Calculations on gaseous Zn(OH)(iPr-amd) (name: (N,N'-diisopropylacetamidinato)(hydroxo)zinc) with G0W0@ωB97X-D3(BJ)//ωB97X-D3(BJ) (remark: not checked against measurements) yield a binding energy of occupied level 20 counted down from the HOMO, degenerate levels counted once of 16.4 eV, a binding energy of occupied level 21 counted down from the HOMO, degenerate levels counted once of 16.9 eV, a binding energy of occupied level 22 counted down from the HOMO, degenerate levels counted once of 17.0 eV, a binding energy of occupied level 23 counted down from the HOMO, degenerate levels counted once of 17.6 eV, a binding energy of occupied level 24 counted down from the HOMO, degenerate levels counted once of 18.9 eV and a binding energy of occupied level 25 counted down from the HOMO, degenerate levels counted once of 20.3 eV.

Calculations on gaseous InMe2(dmp) (name: (3-dimethylaminopropyl)dimethylindium (DADI)) with G0W0@ωB97X-D3(BJ)//ωB97X-D3(BJ) (remark: not checked against measurements) yield a binding energy of occupied level 20 counted down from the HOMO, degenerate levels counted once of 22.8 eV, a binding energy of occupied level 21 counted down from the HOMO, degenerate levels counted once of 23.6 eV, a binding energy of occupied level 22 counted down from the HOMO, degenerate levels counted once of 24.7 eV and a binding energy of occupied level 23 counted down from the HOMO, degenerate levels counted once of 29.3 eV.